formula & system & theory & remark & E$_{sol}$ (monoclinic TaON consumed, monoclinic ZrO$_{2}$ released) [eV per Ta] \\
\hline
unsupported (001) nanosheet comprising 6 cationic layers of orthorhombic Pca21-ZrO$_{2}$ & polarization along c, 1×2 cell, OH⁻-capped positive face and H⁺-capped negative face with 2 of each per cell, 1 Ta replacing Zr and 1 N replacing O per 53 Å² cell, dopants at the film center & PBEsol on r2SCAN+rVV10 geometries & not checked against measurements & 0.488 \\